DFT results

Q: What does HISS give for tetragonal Co<sub>2</sub>TaMg (space group #123) ((001) plane strained biaxially by -0.8%) (remark: doubtful)?
A: The cell volume per atom is 15.2 Å³ per atom.